Crystal & Space group & Functional & Remark & E$_{form}$ [eV/atom] \\
\hline
BeCd2HgSe4 & Pmm2 & PET-OMAD-S+D3(BJ) (machine-learned potential) & - & -0.43 \\
FeVY$_2$O$_2$Se$_4$ & C2/m & AM05 & doubtful: it includes the strain energy of another functional's geometry & -1.77 \\